First-principles data

Q: What does HSE06 give for Ge4 Hf3 La4 Zr1 in C2/m?
A: The DOS near EF (about ±0.4 eV) is 0.980 states/eV per atom and the excess enthalpy over a mechanical mixture of I4/mmm LaZrGe and I4/mmm LaHfGe is -0.348 meV per atom.

Task: estimate the r²SCAN result for Al2 Ru1 Sc2 Ti1 in I4mm.
Answer: DOS near EF (about ±0.4 eV) 0.463 states/eV per atom, largest normal-mode wavenumber at the simulation cell's Brillouin-zone center 360.9 cm^-1 and excess enthalpy over a mechanical mixture of P4/mmm Sc3RuAl2 and P4/mmm Ti3RuAl2 10.92 meV per atom

Q: What does optB88-vdW give for Mo2C in P-3m1?
A: The DOS near EF (about ±0.4 eV) is 0.552 states/eV per atom.

Q: What does LAK give for HfW2TiO8 in Imm2?
A: The DOS near EF (about ±0.4 eV) is 0.345 states/eV per atom.

Q: What does SG4 give for Cu3 Sn1 in Immm?
A: The DOS near EF (about ±0.4 eV) is 0.252 states/eV per atom.

Task: estimate the LDA result for Nb1 S8 Sn3 in P-3m1 (at 0.5 GPa).
Answer: DOS near EF (about ±0.4 eV) 0.311 states/eV per atom

Q: What does LDA give for Ag4 Ba1 Y1 in C2/m?
A: The DOS near EF (about ±0.4 eV) is 0.603 states/eV per atom.

Q: What does PBEsol give for Ag4 Ge1 S6 Si1 in Cm?
A: The DOS near EF (about ±0.4 eV) is 0.115 states/eV per atom.

Q: What does vdW-DF-cx give for Hf1 Pd10 Ta1 in C2/m?
A: The DOS near EF (about ±0.4 eV) is 0.504 states/eV per atom.

Task: estimate the PBEsol result for ordered In1.5Al0.5P in Ibam.
Answer: DOS near EF (about ±0.4 eV) 0.254 states/eV per atom

Q: What does HSE06 give for Ge4 Hf1 Ta4 Ti2 Zr1 in Amm2?
A: The DOS near EF (about ±0.4 eV) is 0.398 states/eV per atom.

Task: estimate the PBEsol result for O4 Rh1 W1 in Cmmm.
Answer: DOS near EF (about ±0.4 eV) 0.270 states/eV per atom, isotropic shear modulus μ (Hill approximation) 101.5 GPa, Hill-averaged Young's modulus 269.8 GPa, largest normal-mode wavenumber at the simulation cell's Brillouin-zone center 756.5 cm^-1, ν_VRH 0.329 and longitudinal wave velocity of the polycrystalline aggregate 6.647 km/s